| crystal | system | theory | remark | result |
|---|---|---|---|---|
| a-SiO2 functionalized with OH at 4.1 groups/nm² | C atom (in a molecule with no bond to the surface; bonded to O and Co; one of 2 alike) of intact adsorbed CoCp(CO)2, coverage 0.69 × 10¹⁴ cm⁻² | r2SCAN ΔSCF on r2SCAN+rVV10 geometries | not checked against measurements; one small patch, and a learned potential made the glass; the surface is metastable, as it has a lower form | core-level C 1s binding-energy shift (relative to C bonded to O and Co in gaseous CoCp(CO)2) -0.27 eV; initial-state part of the C 1s shift (relative to C bonded to O and Co in gaseous CoCp(CO)2) 0.38 eV; final-state (screening) part of the C 1s shift (relative to C bonded to O and Co in gaseous CoCp(CO)2) -0.65 eV |
| Mo(110) surface with a 1/2 ML (2×1) oxygen overlayer in threefold sites | C atom (in C6H15O3Si; bonded to 2 H, O and C; one of 3 alike) of reacted Si(OEt)4 (split into C6H15O3Si (on Mo and O) and C2H5O (on Mo)), coverage 0.89 × 10¹⁴ cm⁻² | RPBE ΔSCF on r2SCAN+rVV10 geometries | not checked against measurements; other products may be lower; the hole is probably overscreened in this small cell | core-level C 1s binding-energy shift (relative to C bonded to 2 H, O and C in gaseous Si(OEt)4, after adding the adsorbate-free surface's work function) -0.23 eV |
| pristine Ru(0001) | C atom (in C2H5N; bonded to 3 H and N) of the adsorbed product of the step NMe2* → MeN=CH2* + H* (earlier: NMe2 is adsorbed alone), coverage 0.99 × 10¹⁴ cm⁻² | r2SCAN ΔSCF on r2SCAN+rVV10 geometries | not checked against measurements; the product may have lower forms | core-level C 1s binding-energy shift (relative to C bonded to 3 H and N in gaseous HNMe2, after adding the adsorbate-free surface's work function) -1.41 eV; initial-state part of the C 1s shift (relative to C bonded to 3 H and N in gaseous HNMe2, after adding the adsorbate-free surface's work function) 1.40 eV; final-state (screening) part of the C 1s shift (relative to C bonded to 3 H and N in gaseous HNMe2, after adding the adsorbate-free surface's work function) -2.81 eV |
| bare (-111) surface of monoclinic HfO2 | C atom (bonded to 3 F and C; one of 2 alike) of intact adsorbed hexafluoroacetylacetone (enol), coverage 0.76 × 10¹⁴ cm⁻² | HSE06 ΔSCF on r2SCAN+rVV10 geometries | not checked against measurements; at best metastable, as a reacted form is lower | C 1s XPS chemical shift vs. gas-phase Hhfac (reference C bound to 3 F and C, heavy-neighbor distances 1.34, 1.34, 1.34 and 1.52 Å) -1.48 eV |
| Ir(111), with a quarter layer of O in fcc hollows (2×2) | C atom (in C4H10Al; bonded to 3 H and C; one of 2 alike) of reacted AlEt3 (split into C4H10Al (on Ir and O) and C2H5 (on O)), coverage 0.98 per nm² | RPBE ΔSCF on r2SCAN+rVV10 geometries | not checked against measurements; other products may be lower | core-level C 1s binding-energy shift (relative to C bonded to 3 H and C in gaseous AlEt3, after adding the adsorbate-free surface's work function) -0.77 eV |
| pristine Al(111) | C atom (bonded to 3 H and Si; one of 3 alike) of intact adsorbed SiMe3(NMe2), coverage 0.91 × 10¹⁴ cm⁻² | r2SCAN ΔSCF on r2SCAN+rVV10 geometries | not checked against measurements; the hole is probably overscreened in this small cell | shift in carbon 1s binding energy, after adding the work function of the surface without adsorbate, from that of C bonded to 3 H and one Si in N,N-dimethyltrimethylsilylamine vapour -0.54 eV; final-state term of ΔEB(C 1s) relative to C bonded to 3 H and Si in gaseous (CH3)3SiN(CH3)2 (adsorbate-free work function φ added to the surface EB) -1.78 eV |
| pristine Co(0001) | C atom (in C6H6N; bonded to N and 2 C, and to Co of the surface) of the adsorbed product of the step aniline → NHPh* + H* (aniline dissociates at a bond to H), coverage 1.19 × 10¹⁴ cm⁻² | r2SCAN ΔSCF on r2SCAN+rVV10 geometries | not checked against measurements; the product may have lower forms | core-level C 1s binding-energy shift (relative to C bonded to N and 2 C in gaseous aniline, after adding the adsorbate-free surface's work function) -0.98 eV; initial-state part of the C 1s shift (relative to C bonded to N and 2 C in gaseous aniline, after adding the adsorbate-free surface's work function) 2.04 eV; final-state (screening) part of the C 1s shift (relative to C bonded to N and 2 C in gaseous aniline, after adding the adsorbate-free surface's work function) -3.02 eV |
| clean α-Al2O3(0001) | C atom (bonded to H, O and 2 C; one of 4 alike) of intact adsorbed Ti(OiPr)4, coverage 0.73 × 10¹⁴ cm⁻² | r2SCAN ΔSCF on r2SCAN+rVV10 geometries | not checked against measurements | core-level C 1s binding-energy shift (relative to C bonded to H, O and 2 C in gaseous Ti(OiPr)4) -0.27 eV; initial-state part of the C 1s shift (relative to C bonded to H, O and 2 C in gaseous Ti(OiPr)4) 0.60 eV; final-state (screening) part of the C 1s shift (relative to C bonded to H, O and 2 C in gaseous Ti(OiPr)4) -0.87 eV |
| pristine Cu(111) | C atom (in C5H5Mg; bonded to H, 2 C and Mg; one of 5 alike) of reacted MgCp2 (split into C5H5Mg (on Cu) and C5H5 (on Cu)), coverage 1.14 × 10¹⁴ cm⁻² | r2SCAN ΔSCF on r2SCAN+rVV10 geometries | not checked against measurements; other products may be lower; a charge-transfer final state, so the main line may lie higher | core-level C 1s binding-energy shift (relative to C bonded to H, 2 C and Mg in gaseous MgCp2, after adding the adsorbate-free surface's work function) -0.57 eV; final-state (screening) part of the C 1s shift (relative to C bonded to H, 2 C and Mg in gaseous MgCp2, after adding the adsorbate-free surface's work function) -1.49 eV |
| 4H-SiC | hydrogen–magnesium defect pair (H(i)–Mg(Si)), 4H polytype, charge -1, on the Si site with 4 C at 1.88 to 1.89 Å, atom: C with 3 Si at 1.80 to 1.83 Å and 1 Mg at 2.00 Å, 2.0 Å from the defect | HSE06 ΔSCF on r2SCAN geometries | such values missed their lab check | C 1s binding energy shift with respect to the corresponding site in the pristine bulk -1.61 eV; C 1s core-level shift with respect to the site-averaged pristine bulk value -1.63 eV |
| SiO2 on the polar faces of 4H-SiC | C atom (bonded to 4 Si at 1.86 to 1.92 Å; 3.1 Å from the defect's centre; 6.4 Å into the 4H-SiC from the interface at the Si face (0001) of 4H-SiC) at Si on C's site (charge +1; spin moment 1 μB; 6.4 Å into the 4H-SiC from the interface at the Si face (0001) of 4H-SiC) in a stack | HSE06 ΔSCF | atoms' shifts narrowly missed their lab check; one small model of the interface; the mean of any spin-split line; not converged with the cell's size | defect-induced shift in the C 1s binding energy of the same atom 0.54 eV |
| β-Si3N4(0001) with 6.0 NH2 and 6.0 NH per nm² | C atom (in C6H18HfN3; bonded to 3 H and N; one of 6 alike) of the adsorbed product of the step N-H* + HfCp(NMe2)3 → N-Hf(NMe2)3* + CpH, coverage 0.67 per nm² | PBEsol ΔSCF on r2SCAN+rVV10 geometries | not checked against measurements; the product may have lower forms | C 1s binding energy shift vs. C bound to 3 H and N in HfCp(NMe2)3 vapor -1.53 eV |
| uncovered (111) face of CoSi2 with a terminal silicon–cobalt–silicon trilayer | C atom (bonded to 2 H, N and C; one of 2 alike) of intact adsorbed SiH3(NEt2), coverage 0.91 × 10¹⁴ cm⁻² | r2SCAN ΔSCF on r2SCAN+rVV10 geometries | not checked against measurements; at best metastable, as a reacted form is lower | core-level C 1s binding-energy shift (relative to C bonded to 2 H, N and C in gaseous SiH3(NEt2), after adding the adsorbate-free surface's work function) -0.43 eV; initial-state part of the C 1s shift (relative to C bonded to 2 H, N and C in gaseous SiH3(NEt2), after adding the adsorbate-free surface's work function) 1.73 eV; final-state (screening) part of the C 1s shift (relative to C bonded to 2 H, N and C in gaseous SiH3(NEt2), after adding the adsorbate-free surface's work function) -2.16 eV |
| clean C54 TiSi2(001) surface | C atom (bonded to 3 H and Ga) of intact adsorbed GaMe3, coverage 0.64 × 10¹⁴ cm⁻² | r2SCAN ΔSCF on r2SCAN+rVV10 geometries | not checked against measurements; the thin slab distorts; the surface is metastable, as it has a lower form; at best metastable, as a reacted form is lower | C 1s XPS chemical shift vs. gas-phase Ga(CH3)3 (C bonded to 3 H and Ga) after adding the surface's pre-adsorption work function -2.27 eV; initial-state part of the C 1s shift (relative to C bonded to 3 H and Ga in gaseous GaMe3, after adding the adsorbate-free surface's work function) -0.09 eV; final-state (screening) part of the C 1s shift (relative to C bonded to 3 H and Ga in gaseous GaMe3, after adding the adsorbate-free surface's work function) -2.18 eV |
| clean TiN(100) slab | C atom (in C9H17HfN2; bonded to 3 H and N; one of 4 alike) of the adsorbed product of the step HfCp(NMe2)3 → Hf(C5H5)(NMe2)2* + NMe2*, coverage 0.86 × 10¹⁴ cm⁻² | PBEsol ΔSCF on r2SCAN+rVV10 geometries | not checked against measurements; the program warned about the relaxation's electronic state; the product may have lower forms; the hole is probably overscreened in this small cell | C 1s core-level shift relative to C bonded to 3 H and N in gas-phase HfCp(NMe2)3, with the work function of the adsorbate-free surface added -1.45 eV |
| amorphous Si2N2O with 1.7 NH2, 3.4 OH and 3.4 NH per nm² | C atom (in C5HF6O2, which has no bond to the surface; bonded to O and 2 C; one of 2 alike) of reacted hexafluoroacetylacetone (enol) (split into C5HF6O2 (with no bond to the surface) and H (on N)), coverage 0.85 per nm² | r2SCAN ΔSCF on r2SCAN+rVV10 geometries | not checked against measurements; one small patch, and a learned potential made the glass; the surface is metastable, as it has a lower form; other products may be lower | relative C 1s binding energy (zero at C bonded to O and 2 C in Hhfac vapour, 1.31, 1.36 and 1.52 Å from the neighbouring heavy atoms) -2.60 eV; initial-state part of the C 1s shift (relative to C bonded to O and 2 C in gaseous Hhfac, 1.31, 1.36 and 1.52 Å from its heavy neighbours) -1.63 eV; final-state (screening) part of the C 1s shift (relative to C bonded to O and 2 C in gaseous Hhfac, 1.31, 1.36 and 1.52 Å from its heavy neighbours) -0.97 eV |
| Si(100)-(2×1):Cl with Cl–Si–Si–Cl dimers | C atom (in CF2; bonded to 2 F, and to 2 Si of the surface) of reacted CF2 (inserted into a surface Si-Si bond), coverage 0.85 × 10¹⁴ cm⁻² | HSE06 ΔSCF on r2SCAN+rVV10 geometries | not checked against measurements; other products may be lower | C 1s chemical shift referenced to the carbon atom bonded to 2 F in the free CF2 molecule -5.48 eV |
| pristine W(110) | C atom (bonded to 3 H and C; C-C 1.51 Å) of intact adsorbed acetone, coverage 0.88 × 10¹⁴ cm⁻² | PBEsol ΔSCF on r2SCAN+rVV10 geometries | not checked against measurements | core-level C 1s binding-energy shift (relative to C bonded to 3 H and C in gaseous acetone, after adding the adsorbate-free surface's work function) -1.74 eV |
| bare Pt(111) | C atom (in CO; bonded to O, and to 3 Pt of the surface) of the adsorbed product of the step Ru(dmbd)(CO)3 → Ru(dmbd)(CO)2* + CO* (dmbd = 2,3-dimethylbutadiene), coverage 0.94 per nm² | r2SCAN ΔSCF on r2SCAN+rVV10 geometries | not checked against measurements; the program warned about the relaxation's electronic state; the product may have lower forms | C 1s XPS chemical shift vs. C bonded to O and Ru in the free Ru(dmbd)(CO)3 molecule, corrected by adding the bare surface's work function -1.45 eV; initial-state part of the C 1s shift (relative to C bonded to O and Ru in gaseous Ru(dmbd)(CO)3, after adding the adsorbate-free surface's work function) 1.31 eV; final-state (screening) part of the C 1s shift (relative to C bonded to O and Ru in gaseous Ru(dmbd)(CO)3, after adding the adsorbate-free surface's work function) -2.76 eV |
| bare cubic TaN(100), distorted | C atom (in C4F2; bonded to C, and to N and 2 Ta of the surface) of reacted hexafluorobutadiene (split into C4F2 (on N and Ta) and 4 × F (on Ta)), coverage 0.65 per nm² | RPBE ΔSCF on r2SCAN+rVV10 geometries | not checked against measurements; the thin slab distorts; the surface is metastable, as it has a lower form; the slab is probably too thin, so it may be 0.4 eV off; other products may be lower | C 1s core-electron binding energy shift (ΔCEBE) from C attached to 2 F and another C in an isolated C4F6 molecule, with the adsorbate-free slab's work function added -8.25 eV |
| bare RuAl(110) | C atom (in C8H10O2Ru; bonded to 3 H and C; one of 2 alike) of reacted tricarbonyl(2,3-dimethylbutadiene)ruthenium (split into C8H10O2Ru (on Al and Ru) and CO (on Ru)), coverage 1.00 per nm² | r2SCAN ΔSCF on r2SCAN+rVV10 geometries | not checked against measurements; other products may be lower; a charge-transfer final state, so the main line may lie higher | core-level C 1s binding-energy shift (relative to C bonded to 3 H and C in gaseous Ru(dmbd)(CO)3, after adding the adsorbate-free surface's work function) -1.52 eV; final-state (screening) part of the C 1s shift (relative to C bonded to 3 H and C in gaseous Ru(dmbd)(CO)3, after adding the adsorbate-free surface's work function) -1.49 eV |
| bare Ge(100), with buckled dimers (p(2×2)) | C atom (bonded to H and 2 O) of intact adsorbed HCOOH, coverage 0.78 per nm² | r2SCAN ΔSCF on r2SCAN+rVV10 geometries | not checked against measurements; less sure, as electrons probably drifted into a level that the hole pulls down | C 1s BE relative to that of C coordinated to H and 2 O in HCOOH vapor -2.44 eV; final-state (screening) part of the C 1s shift (relative to C bonded to H and 2 O in gaseous HCOOH) -3.99 eV |
| bare NiSi(010), in the setting Pnma, whose b is the shortest axis | C atom (bonded to 3 H and Al) of intact adsorbed AlMe2Cl, coverage 0.89 per nm² | PBEsol ΔSCF on r2SCAN+rVV10 geometries | not checked against measurements; the thin slab distorts; the surface is metastable, as it has a lower form; at best metastable, as a reacted form is lower | C 1s core-level shift (CLS) referenced to C coordinated by 3 H and Al in the free AlMe2Cl molecule, aligned to the vacuum level by adding the adsorbate-free surface's work function -1.62 eV |
| (010) β-Ga2O3 hydroxylated to 5.8 bridging and 5.8 terminal OH/nm² | C atom (in C9H24HfN3; bonded to 3 H and N; one of 3 alike) of the adsorbed product of the step O-H* + Hf(NEtMe)4 → O-Hf(NEtMe)3* + HNEtMe, coverage 0.73 × 10¹⁴ cm⁻² | r2SCAN ΔSCF on r2SCAN+rVV10 geometries | not checked against measurements; the product may have lower forms | binding-energy offset of the C 1s photoemission line from that of C bonded to one N and 3 H in Hf(NMeEt)4 gas -0.96 eV; ΔBE_initial-state(C 1s) vs. C bonded to 3 H and N in Hf(NEtMe)4(g) -0.29 eV; screening contribution to the C 1s binding energy shift with respect to C bound to 3 H and N in gaseous TEMAH -0.67 eV |